Q: What does HSE06 at r²SCAN's lattice give for Al on Si's site next to interstitial O in diamond cubic Si (Fd-3m) (charge +1, C2v symmetry)?
A: The d(O–Al) at the defect (64-atom host supercell, 1 k-point) is 1.795 Å.

Q: What does r²SCAN+rVV10 give for a surface O atom (bonded to Al, and to Ta of the adsorbate; level with the adsorbate-free surface's top heavy atom) beside intact adsorbed TaCl5 on am-Al2O3 with a surface OH concentration of 7.2 per nm² (coverage = 0.90/nm2) (remark: one small patch, and a learned potential made the glass; the surface is metastable, as it has a lower form; a bond of the surface opens)?
A: The bond distance R(O–Al) is 1.74 Å and the interatomic distance of the O-Ta bond (substrate to adsorbate) is 1.84 Å.